Calculated properties

r2SCAN gives Na12Nb4O15(O2) in P1 an E_form of -2.3 eV/atom.
r2SCAN predicts that CePd4Al8 in I4/mmm has a bulk modulus B of 128 GPa.
r2SCAN gives Cu2MgTe2 in P-3m1 an E_form of -0.4 eV/atom.
r2SCAN gives the (100) surface of La2NiGa2 in Cmcm (no spin) a WF of 3.1 eV.
HSE06 gives barium yttrium oxide in Pnma a theoretical band gap of 4.8 eV.
r2SCAN predicts that BaPbHfTiO6 in R3m has a density ρ of 8.19 g/cc and an atomisation energy per atom of 6.37 eV/atom.
r2SCAN gives NaGdI4 in P2/c a density ρ of 4.48 g/cc, an E_compound − E_competing phases of 5 meV/atom and an atomisation energy per atom of 3.26 eV/atom.
r2SCAN predicts that Zr2Si2TeSe in P4mm has a magnetic moment of 0.0 Bohr magnetons per atom.
r2SCAN gives LuNb3O6 in P6_322 a V/N of 13 Å³ per atom.
r2SCAN predicts that Cs2MgO2 in Ibam has a theoretical band gap of 2.8 eV.
r²SCAN+rVV10 gives 2H-tungsten diselenide a shear modulus G of 38 GPa and an E-modulus of 92 GPa. Experiment gives WSe2 (P63/mmc) a Young's modulus of 258.6 GPa (monolayer).
r²SCAN+U+rVV10 gives Ni2V4MoO15 in P-1 (remark: the magnetic order is undecided) a largest site-resolved magnetic moment of 1.67 μB, a net magnetization of 0.00 T and a FM stabilisation energy against the most favourable competing order of 0.0 meV per magnetic atom.
r²SCAN+rVV10 gives PbBiCuO2Se in P4/nmm a magnetic moment of 0.0 Bohr magnetons per atom.
r²SCAN+rVV10 gives ottemannite tin sesquisulfide in Pnma a shear modulus G of 19 GPa and an E-modulus of 48 GPa.
HSE06 gives MgHg2Se2S in Cmc21 a theoretical direct gap E_g^dir of 1.28 eV.
G0W0@r²SCAN predicts that CsGa(SeO4)2 in R-3 has a theoretical E_g (G0W0) of 6.68 eV.
r²SCAN+rVV10 gives SbSe2 in C2/m an E_form of -0.2 eV/atom.
r2SCAN predicts that the Cu2SiO3(103) surface in P2_12_12_1 has a surface energy per unit area of 0.8 J/m^2.
r2SCAN gives the LiNi4CrO6(131) surface in C2/m a r²SCAN adsorption energy E_ads of molecularly adsorbed H2 of -0.16 eV.
LDA gives Li5Au4 in P-3m1 a shear modulus G of 20 GPa and an E-modulus of 54 GPa.
r2SCAN predicts that KRh5P3 in Cmcm has an E_form of -0.6 eV/atom.
r2SCAN gives tetragonal Rh2CoSb an E_form of -0.2 eV/atom.
r2SCAN predicts that a neutral vacant Nb site in Ca2YNbO6 in P2_1/c (niobium-rich environment) has a ΔE_f of 16.8 eV.
r2SCAN gives WCo6Pt in Amm2 a V/N of 12 Å³ per atom.
r2SCAN predicts that Ni9CdInSnN3 in R3m has an E_form of 0.0 eV/atom.
r2SCAN predicts that the hcp yttrium(0001) surface has a surface energy per unit area of 1.1 J/m^2.
r²SCAN+rVV10 gives ordered Hg0.25Cd0.75Te in P-43m an E_f(V_Te) at the surface of 1.22 eV.
r2SCAN predicts that the NdYB2N4(10-11) surface in R32 has a surface energy per unit area of 1.5 J/m^2.
r2SCAN predicts that Ag3BiRu2(SO4)6 in P-1 has a bulk modulus B of 45 GPa.
the study of a magnetic slab (r²SCAN) predicts that LiMgMn2Te4 in I-4 has an increase in the most magnetic element's local moment at the surface of 0.13 μB.
HSE06 gives HgTiO3 in P21/c a theoretical direct gap E_g^dir of 3.99 eV and a theoretical energy gap including spin-orbit interaction of 3.96 eV.
r2SCAN gives the (010) surface of HfTa2Fe2CuInSb2 in Imm2 (no spin) a surface energy per unit area of 2.0 J/m^2.